{"compound": "vacuum-separated HfO2 (101) slab containing 6 cation planes and constructed from the tetragonal structure (space group P42/nmc)", "system": "indexed on a 3.6 × 3.6 × 5.2 Å cell, bare, doped with 1 N for O and 1 F for O per 45 Å² cell, dopants in the outermost cation layer", "method": "r²SCAN on r²SCAN+rVV10 geometries", "remark": "not checked against measurements; the doped film is only metastable", "solution energy (taking up HF and NH3 and giving off H2O) [eV per N]": 1.097, "vacuum-level offset of the doped film minus that of the undoped film (dopant-side face relative to the opposite face) [eV]": -0.31}